Computed values

Sr₄MgZn₃ (space group Pmm2), Zr incorporated on the Sr sublattice (next to 7 Zn), 1 in 16 by r2SCAN => a-axis lattice constant 4.379 Å, cell length b 4.698 Å, unit-cell parameter c 12.54 Å, ⟨d⟩ from the doped site to its 7 NNs 3.027 Å, change in average atomic volume -3.317 %